{"compound": "W5TiAl2", "space_group": "P-4m2", "method": "mBEEF", "formation enthalpy [eV/atom]": -0.14}